DFT results

structurally distorted (100)-oriented cubic TaN with a bare surface, C atom (bonded to H and 2 C; C-C 1.40 to 1.46 Å) of intact adsorbed Pt(MeCp)Me3, adsorption density 0.65 nm⁻² by PBEsol ΔSCF on r2SCAN+rVV10 geometries (remark: not checked against measurements; the thin slab distorts; the surface is metastable, as it has a lower form; partly dissociated, with a bond stretched by over 18%; the slab is probably too thin, so it may be 0.4 eV off) -> core-level C 1s binding-energy shift (relative to C bonded to H, 2 C and Pt in gaseous Pt(MeCp)Me3, 1.41, 1.43 and 2.33 Å from its heavy neighbours, after adding the adsorbate-free surface's work function) -2.23 eV
Al₂O₃ (amorphous, 7.2 surface OH per nm²), C atom (bonded to N and 3 C; one of 2 alike) of intact adsorbed W(NtBu)2(NMe2)2, adsorption density 0.45 nm⁻² by r2SCAN ΔSCF on r2SCAN+rVV10 geometries (remark: not checked against measurements; one small patch, and a learned potential made the glass; the surface is metastable, as it has a lower form; at best metastable, as a reacted form is lower) -> core-level C 1s binding-energy shift (relative to C bonded to N and 3 C in gaseous W(NtBu)2(NMe2)2) 0.09 eV, initial-state part of the C 1s shift (relative to C bonded to N and 3 C in gaseous W(NtBu)2(NMe2)2) 0.63 eV, final-state (screening) part of the C 1s shift (relative to C bonded to N and 3 C in gaseous W(NtBu)2(NMe2)2) -0.54 eV
SiO2 on the polar faces of 4H-SiC, C atom (bonded to 3 Si at 1.77 to 1.78 Å; 2.1 Å from the defect's centre; 5.7 Å into the 4H-SiC from the interface at the C face (000-1) of 4H-SiC) (the higher in binding energy of 2 such) at a Si vacancy (charge -3; spin moment 1 μB; 6.4 Å into the 4H-SiC from the interface at the C face (000-1) of 4H-SiC) in a stack by PBEsol ΔSCF on HSE06 geometries (remark: atoms' shifts narrowly missed their lab check; one small model of the interface; the mean of any spin-split line) -> change in the same atom's C 1s binding energy on introducing the defect -2.83 eV
clean 4H-SiC(112̄0) surface, C atom (bonded to 2 C and N, and to C of the surface) of intact adsorbed aniline, adsorption density 0.93 nm⁻² by PBEsol ΔSCF on r2SCAN+rVV10 geometries (remark: not checked against measurements) -> ΔEB(C 1s) relative to C bound to N and 2 C in aniline(g) 0.69 eV